Simulation summary

compound; system; theory; remark; energy of the heaped or upright form less the flat-lying form [eV]
Zn_3 on clean GaN(10-10); unreacted adsorbed state; PBEsol; "the same calculation in r2SCAN+rVV10 missed its lab check; the flat form isn't level"; 0.41